| formula | space group | theory | result |
|---|---|---|---|
| GaZn$_{2}$AgSe$_{2}$S$_{2}$ | Cm | r2SCAN+rVV10 | highest principal lattice thermal conductivity (LTC) at room temperature from an r2SCAN phonon BTE calculation 2.52 W/mK |
| Mo$_{2}$Gd$_{5}$O$_{12}$ | C2/m | r²SCAN | elastic shear modulus 73 GPa; elastic modulus (E) 191 GPa |
| titanium monosulfide (TiS) | P$\bar{6}$m2 | r2SCAN, with independent particles | optical constant k of the film at 365 nm 1.95; n$_{film}$(365 nm) 2.30 |
| W$_{3}$Ni$_{2}$MgO$_{12}$ | P2/c | Meep, on r2SCAN+U with the gap of HSE06 | wire grid polarizer contrast ratio at 248 nm 16.0 dB; WGP transmission T (λ = 248 nm) 52 % |
| InAgMg$_{2}$ | Fm$\bar{3}$m | r2SCAN, with independent particles | optical constant k of the film at 193 nm 1.49; n$_{film}$(193 nm) 0.41; thickness for OD 3 at 193 nm 80 nm |
| Au$_{2}$La$_{5}$ | C2/c | r²SCAN | minimum over directions of the r2SCAN phonon-limited resistivity ρ at room temperature 236.15 μΩ cm |
| Co$_{2}$V$_{4}$N | Fd$\bar{3}$m | r²SCAN | formation energy from the elements -0.55 eV atom⁻¹ |
| BaSi$_{6}$N$_{8}$ | Imm2 | HSE06 | calculated lowest direct bandgap 4.94 eV |